a-In–Ga–Zn–O with cation ratio In:Ga:Zn = 3:1:2, In atom (bonded to 6 O; 2.65 Å from the defect) at interstitial H (charge +1; as a hydroxyl; nearest metals In at 2.6 Å, In at 2.7 Å, Ga at 2.9 Å, In at 3.0 Å and Ga at 3.1 Å) | HSE06 on r2SCAN geometries (remark: such values missed their lab check, which had only other elements; a learned potential made the glass) | C_Q(¹¹⁵In) -100 MHz
clean (100)-oriented TiN surface, HfCl4 adsorbed on a full inhibitor layer of butanal (bound by butanal → C4H7O* + ½ H2; 5.6 per nm²), 1.78 nm² cell, gas at 10 Pa | transition-state theory on optB88-vdW//r2SCAN+rVV10 (remark: not checked against measurements; with estimated vibrations) | common logarithm of the fraction of sites occupied by the intact molecule at equilibrium at 250 °C, disregarding reactions -7.9
hydroxylated monoclinic ZrO$_{2}$($\bar{1}$11) surface (4.5 bridging OH/nm²), C atom (in C5H9O2; bonded to 3 H and C; one of 3 alike) of reacted tBuCOOH (split into C5H9O2 (on Zr) and H (on O)), coverage 0.75 per nm² | r2SCAN+rVV10 (remark: other products may be lower) | bond length d(C-H) 1.09 Å | bond distance R(C–C) 1.53 Å | height h above the top non-H atom of the adsorbate-free slab 3.4 Å
LaSi$_{2}$ (lanthanum disilicide) in I4$_{1}$/amd, #141, La vacancy defect | DFT (r2SCAN) (remark: this method missed its lab check on diffusion in compounds; a lower path may exist) | migration barrier in the basal plane 3.33 eV | sum of defect formation energy and basal-plane migration barrier, stoichiometric crystal at 300 °C 4.08 eV | migration energy along the c axis 3.33 eV | activation energy for diffusion along c (formation + migration), stoichiometric crystal at 300 °C 4.08 eV
amorphous WO$_{3}$ with 4.1 OH/nm² (model of the native oxide on W), reaction MoCl5 → MoCl4* + Cl* at a full inhibitor layer of (dimethylamino)trimethylsilane (bound by SiMe3(NMe2) + H* → SiC3H9* + C2H7N; 2.7 per nm²), less one molecule per cell,, 1.46 nm² cell | rev-vdW-DF2//r2SCAN+rVV10 (remark: not checked against measurements; from a constrained structure, not a true saddle; one patch of a glass that a learned potential made) | transition-state energy referenced to the reactants at infinite separation -0.40 eV | activation barrier from the adsorbed state 0.31 eV | transition-state destabilization by the inhibitor (positive if raised), inhibited minus uninhibited surface at their respective best sites 0.14 eV
isolated neutral Ge–Cs diatomic system, lowest electronic state found, positive if the Cs end is positive | scalar-relativistic r2SCAN | dipole moment μ at an interatomic distance of 2.2 Å 6.38 D | dipole moment μ at an interatomic distance of 2.4 Å 6.91 D | dipole moment μ at an interatomic distance of 2.6 Å 6.64 D | dipole moment μ at an interatomic distance of 2.8 Å 7.80 D
RuAl(110) (clean surface), C atom (in C4H10AlO; bonded to 3 H and C; one of 2 alike) of reacted AlMe2(OiPr) (split into C4H10AlO (on Al and Ru) and CH3 (on Ru)), coverage 1.00 per nm² | RPBE ΔSCF on r2SCAN+rVV10 geometries (remark: not checked against measurements; other products may be lower) | core-level C 1s binding-energy shift (relative to C bonded to 3 H and C in gaseous AlMe2(OiPr), after adding the adsorbate-free surface's work function) -1.00 eV
OH-terminated amorphous Al$_{2}$O$_{3}$ (7.2 OH nm⁻²), reaction OH* + CF3C2H4SH → C3H4F3S* + H2O, 1.11 nm² cell, gas at 10 Pa | transition-state theory on HSE06-D3(BJ)//r2SCAN+rVV10 (remark: r2SCAN+rVV10 missed its lab check on sticking probabilities; a lower path may exist; one patch of a glass that a learned potential made; the slab has a lower form) | E$_{a}$(from adsorbed state, 250 °C) in the Arrhenius rate law 0.91 eV | lg(k/s⁻¹) for the reaction starting from the adsorbed state, 250 °C 3.2 | log10 of the backward rate constant (s⁻¹) at 250 °C 3.4 | log10 γ (γ = reaction probability per collision) at 250 °C -6.5
alpha-quartz SiO2 in P3221, As on Si's site next to interstitial H, net spin 1 μB at charge +1 and 0 μB at charge 0, in a metastable form at charge 0 | HISS (remark: one charge is never the lowest (negative U); such barriers missed their lab check, and real ones can be far lower) | classical barrier for hole capture at charge state 0 (configuration-coordinate diagram) 0.28 eV | activation barrier for capture of a hole at charge 0, Marcus model 0.11 eV
subsurface F_i in CoSi$_{2}$(111) (Si termination), 2.0 F atoms/nm², most stable site up to 2.58 Å deep | rev-vdW-DF2 | max. host atom displacement 0.99 Å | deformation energy E$_{def}$ of the host lattice 2.22 eV
gas-phase dissociative ionization e⁻ + isoprene → CH3CCH2 + C2H3⁺ + 2 e⁻, parent molecule: 2-methyl-1,3-butadiene | ωB97M-V//ωB97X-D3(BJ) | thermochemical onset at 0 K 13.23 eV
gas-phase dissociation SiH3(NHMe) → SiH3 + NHMe | ωB97M-V//ωB97X-D3(BJ) (remark: not checked against measurements) | bond dissociation energy at 0 K 4.11 eV